Q: What does r2SCAN+rVV10 give for rock-salt GdAs?
A: The average Bader volume per Gd atom is 17.9 Å^3 and the average Bader volume per As atom is 32.5 Å^3.

Q: What does r2SCAN+rVV10 give for VTeSe in C2/m, #12?
A: The magnetization M is 0.0 μB per atom.